{"formula": "stepped Pt(100) surface with a single Sb adatom at a close-packed step", "xc": "RPBE", "remark": "the same calculation in r2SCAN+rVV10 missed its lab check on barriers", "energy barrier for adatom hops across the upper terrace [eV]": 1.082, "hop barrier for an adatom attached at the step's foot, moving along the step [eV]": 0.594, "activation energy for hopping down over the step edge, starting at the upper edge [eV]": 1.101, "EES (hopping), descent saddle relative to terrace saddle [eV]": 0.112, "activation energy for step descent via the exchange mechanism, starting at the upper edge [eV]": 1.244, "step-edge (Ehrlich–Schwoebel) barrier for interlayer exchange, descent saddle minus terrace saddle [eV]": 0.255}
{"formula": "corundum-type Ga₂O₃", "case": "Pdᵢ center", "xc": "DFT-r2SCAN", "shortest Pd–O bond length, q = +4 [angstrom]": 1.94, "shortest Pd–O bond length, q = +3 [angstrom]": 2.01, "shortest Pd–O bond length, q = +2 [angstrom]": 2.15, "shortest Pd–O bond length, q = +1 [angstrom]": 2.17, "shortest Pd–O bond length, q = 0 [angstrom]": 2.07}
{"formula": "monoclinic HfO₂(001) hydroxylated to 7.6 bridging OH/nm²", "case": "reaction O-H* + (O)2GaMe* → (O)3Ga* + CH4 (later ligand exchange; following O-H* + GaMe3 → O-GaMe2* + CH4 and then O-H* + O-GaMe2* → (O)2GaMe* + CH4; the grafted Ga is bonded to three O of the surface), lateral cell size 1.06 nm²", "xc": "rev-vdW-DF2//r²SCAN+rVV10", "remark": "r2SCAN+rVV10 missed its lab check on barriers; a higher saddle may lie on the way; may be largely strain", "Ea [eV]": 2.29, "reverse activation energy relative to the adsorbed products [eV]": 0.88}
{"formula": "wet-etch acid hydrolysis of the Si-C bond of Si(OH)₃-CH₂F by H₃O⁺ in water (cluster model of a low-κ film as made or after plasma)", "case": "3 added explicit waters, c(etchant) = 1 mol/L, along the associative path", "xc": "DLPNO-CCSD(T)/CBS//B3LYP-D4 plus ωB97M-V/SMD solvation", "remark": "this method missed its lab check; probably too high, as the hydronium must stay beside the bond", "ΔG‡ at 25 °C (maximum rise in G from the reactants or any prior minimum) [kJ/mol]": 201.2, "log10 of the Eyring rate constant per bond (s⁻¹) at 25 °C and 1 M etchant": -22.5}
{"formula": "second transition state for Ga–O bond cleavage in Ga(OH)₂(H₂O)-OGa(OH)₂(H₂O) (Ga₂O₃ cluster model) by HF in aqueous solution", "case": "3 further explicit waters, etchant at 1 mol/L, a path on which the metal first binds the new group; at this point: Ga-O breaks and H transfer", "xc": "ωB97M-V/SMD//B3LYP-D4", "Wiberg bond index of the Ga–O bond to the leaving group": 0.09, "IAO net charge q(Ga) of the central atom [e]": 1.39, "IAO-derived partial atomic charge on the O being displaced [e]": -0.89}
{"formula": "Si–Si bond scission by HF₂⁻ in water for the silicon model cluster SiF₃–SiH₂SiH₃", "case": "3 added explicit waters, c(etchant) = 1 mol/L, along the associative path", "xc": "ωB97M-V/C-PCM//B3LYP-D4", "remark": "this method missed its lab check; the change with temperature is unreliable", "log10 of the Eyring rate constant per bond (s⁻¹) at 80 °C and 1 M etchant": 4.0}
{"formula": "monolayer of WS2", "case": "one impact of a neutral 5 eV Cl atom, incident along the normal, on a line that passes 0.49 Å from S at the top and 1.42 Å from W 1.6 Å below the top, slab at 0 K, at the moment of the greatest force on the projectile", "xc": "DFT-r2SCAN", "remark": "not checked against measurements; one trajectory, not a mean", "potential energy referenced to the undisturbed surface and a distant projectile [eV]": 2.41}
{"formula": "Si₂Cl₆/CoSi₂(111) (Si-terminated) with 2.7 EtCp/nm² preadsorbed", "case": "lateral cell area: 1.49 nm²", "xc": "r²SCAN+rVV10//rev-vdW-DF2", "remark": "the same calculation in rev-vdW-DF2 missed its lab check on clean surfaces; the clean surface's cell may differ in width", "ΔE_ads relative to the clean surface (positive = weaker adsorption) [eV]": 0.05}